DFT results

PtRuV2 (No. 47), 3/3 superlattice by DFT-r2SCAN -> Ru–neighbour distance averaged over the 12 closest atoms 2.678 Å